Simulation summary

Ti-substituted Pca2₁ ZrO2, 6.25% of cation sites, Zr30Ti2O64 SQS (one configuration), (001) film strained biaxially by -3%, collective polarization reversal with role reversal of polar and spacer layers
functional: r²SCAN+rVV10
remark: not checked against measurements
polarization switching barrier: 51.2 meV per formula unit
ΔE(reversed − initial), same dopant site occupancy: 0.0 meV per formula unit
½ΔP on switching, c-axis component: 65.4 μC cm⁻²